{"formula": "bare Ir(111) slab", "case": "surface Ir atom (bonded to H and 9 Ir; level with the adsorbate-free surface's top heavy atom; one of 2 alike) beside the adsorbed product of the step NMe2* → MeN=CH2* + H* (earlier: NMe2 is adsorbed alone), areal coverage of 0.98 per square nanometer", "xc": "r²SCAN ΔSCF on r²SCAN+rVV10 geometries", "remark": "its lab check passed, but had no case like this; the product may have lower forms", "BE(Ir 4f7/2) relative to the Fermi edge with single-line experimental calibration [eV]": 60.26, "Ir 4f7/2 core-level shift with respect to the substrate line [eV]": -0.54, "initial-state term of ΔEB(Ir 4f7/2) relative to the substrate line [eV]": -0.54, "final-state (screening) contribution to the Ir 4f7/2 binding energy shift from the substrate line [eV]": 0.00}